Crystal & Space group & Case & expt. & Method & Remark & Result \\
\hline
pre-perovskite PbTiO3 & I4/m & interstitial Ti & - & r²SCAN with HSE06 band edges & further charges may be stable & unpaired electrons (charge +4) 0.00; unpaired electrons (charge +3) 1; unpaired electrons (charge +2) 0.00; unpaired electrons (charge +1) 1 \\
InGaZnO₄ & P2/m, No. 10 & Hf replacing In next to a vacancy on the Ga sublattice, an ordered alloy & - & hybrid DFT (HSE06) & Hf_In–v_Ga can rearrange into a lower defect; v_Ga can rearrange into a lower defect & binding energy (positive if they attract) (Hf_In(+1) + v_Ga(-3) → Hf_In–v_Ga(-2)) 1.11 eV \\
B2 CoAl & Pm3̄m, No. 221 & (110) slab, CoAl-terminated, with CoAl beneath & - & DFT (r2SCAN) & - & outer atoms move out from slab middle (Co) -0.01 Å; outer atoms move out from slab middle (Al) 0.05 Å \\
LaCuOSe & P4/nmm, No. 129 & (100) slab, LaCuOSe-terminated, with LaCuOSe beneath, from the bulk band edges & - & DFT (r2SCAN) & - & electron affinity 1.86 eV \\
alpha-quartz SiO2 & P3221 & B on Si's site next to Ga on Si's site & - & hybrid DFT (HSE06) & the host may rearrange around B_Si–Ga_Si(0) & binding energy (positive if they attract) (B_Si(0) + Ga_Si(0) → B_Si–Ga_Si(0)) 1.34 eV \\
KYbS₂ & R3̄m, No. 166 & (101̄1) slab, terminated by half a layer of K, with S beneath & - & DFT (r2SCAN) & - & moment within spheres of topmost atoms (Yb) 0.73 μB \\
LaTa₇O₁₉ & P6̄c2, No. 188 & (0001) slab, terminated by half a layer of O, with O beneath, from the bulk band edges & - & hybrid DFT (HSE06) & - & ionization potential 10.11 eV \\
Cd₃Tl₂Sb₃ & C2/m, No. 12 & (100) slab, TlSb-terminated, with Tl beneath & - & r²SCAN+rVV10 & - & tensile surface stress averaged over directions 0.5 N/m \\
Ni0.75Ca0.25Nb2O6 & Pbcn & random alloy & - & hybrid DFT (HSE06) & - & calculated band gap 4.36 eV \\
MoSi & P4/nmm, No. 129 & (001) slab, Si-terminated, with Mo beneath & - & DFT (r2SCAN) & - & outer atoms move out from slab middle (Si) -0.13 Å \\
zinc-blende CdTe & F-43m & Ga on Cd's site next to P on Te's site & - & hybrid DFT (HSE06) & the host may rearrange around P_Te(+1) & binding energy (positive if they attract) (Fermi level at the valence band's top) 0.35 eV \\
delta′-SrSiO3 & P21/c & interstitial O & - & r²SCAN with HSE06 band edges & further charges may be stable & unpaired electrons (charge 0) 0.00; unpaired electrons (charge -1) 1; unpaired electrons (charge -2) 0.00 \\
Ca₄(CN₂)N₂ & Pnma, No. 62 & vacancy on the Ca sublattice, site 4c at 0.38 0.25 0.88 & - & hybrid DFT (HSE06) & - & transition level above valence band (+2/+1) 0.51 eV; transition level below conduction band (+2/+1) 2.28 eV; transition level above valence band (+1/-1) 1.19 eV; transition level below conduction band (+1/-1) 1.59 eV; transition level above valence band (-1/-2) 1.22 eV; transition level below conduction band (-1/-2) 1.57 eV \\
zinc-blende BAs & - & C replacing As next to Si replacing B & - & DFT (r2SCAN) & - & binding energy (positive if they attract) (C_As(-1) + Si_B(+1) → C_As–Si_B(0)) 1.58 eV \\
Co₂₁Ge₂B₆ & Fm3̄m, No. 225 & (111) slab, Co-terminated, with Ge beneath & - & DFT (r2SCAN) & - & work function 4.75 eV \\
C₁₄H₁₀N₆S₄Zn & P2₁2₁2, No. 18 & Si replacing N, site 4c at 0.17 0.29 0.94, in equilibrium with the phases into which the crystal would decompose & - & r²SCAN+rVV10 with HSE06 band edges & further charges may be stable & formation energy with Fermi level at valence band top (charge +1) 3.12 eV \\
V₂O₅ & Pnma, No. 62 & (100) slab, O-terminated, with VO₂ beneath & - & r²SCAN+rVV10 & - & outer atoms move out from slab middle (O) -0.12 Å \\
B2 ScIr & Pm-3m & (100) surface, ending in Sc over Ir & - & DFT (r2SCAN) & - & work function 3.79 eV \\
GeTaS₃ & Pnma, No. 62 & (001) slab, terminated by S (out of TaS₂), with Ge, S, TaS (out of TaS₂) and TaS₂ beneath & - & r²SCAN+rVV10 & - & tensile surface stress averaged over directions 0.2 N/m \\
HgZnTe2 & I-42d & (001) surface, ending in Zn (out of HgZn) over 2 Te, from the bulk band edges & - & hybrid DFT (HSE06) & - & ionization potential 5.27 eV \\
Lu₂Ge₂O₇ & P1̄, No. 2 & Ge-on-Lu antisite, site 2i at 0.23 0.45 0.24 & - & r²SCAN with HSE06 band edges & - & emission width at 300 K (hole capture at charge -1) 0.68 eV \\
ZrO₂ & Pca2₁, No. 29 & Mg at an interstitial site, in the growth that favours it most & - & r²SCAN with HSE06 band edges & further charges may be stable & formation energy with Fermi level in mid gap 0.66 eV \\
GaAlP₂ & P4̄m2, No. 115 & vacancy on the Al sublattice & - & r²SCAN with HSE06 band edges & further charges may be stable & emission width at 300 K (hole capture at charge 0) 0.32 eV \\
C7H6CuMo2N4O7 & P-1 & (102) surface, ending in O over O and OH & - & r²SCAN+rVV10 & - & moment within spheres of topmost atoms (Cu) 0.64 μB \\
Te & R3̄, No. 148 & (112̄0) slab, Te-terminated, with Te and Te beneath, from the bulk band edges & Te (P3121): ionisation energy 4.9 eV (sum of gap and electron affinity) & hybrid DFT (HSE06) & - & ionization potential 5.11 eV \\
Sc₆Ru₅Si & Cmmm, No. 65 & (010) slab, Sc₂Ru₂-terminated, with Sc₂Ru₂ beneath & - & DFT (r2SCAN) & - & work function 4.08 eV \\
cubic quadruple perovskite SrMn₇O₁₂ & - & - & - & DFT (r2SCAN) & - & magnetisation 1.56 T; spin polarisation at Fermi level 100 % \\
Fe3SnGe2 & P6/mmm & Ge and Sn on each other's sites, charge: 0 & - & DFT (r2SCAN) & - & energy to exchange two nearby atoms 0.22 eV \\
GaNbO₄ & C2/m, No. 12 & Si replacing Ga & - & r²SCAN with HSE06 band edges & further charges may be stable & transition level above valence band (+1/0) 4.46 eV; transition level below conduction band (+1/0) 0.66 eV \\
Y3InO & Pm-3m & (100) surface, ending in Y2O over YIn & - & DFT (r2SCAN) & - & work function 3.05 eV \\
LaRh₂Ge₂ & I4/mmm, No. 139 & interstitial Ge diffusion, path: the easiest that leads in all three directions & - & r²SCAN on a learned potential's paths & - & migration barrier in all three directions 0.79 eV \\
HfO2 & Pca21 & Sc on Hf's site next to Y on Hf's site & - & DFT (r2SCAN) & - & metastable transition level above valence band (-1/-2) 0.32 eV \\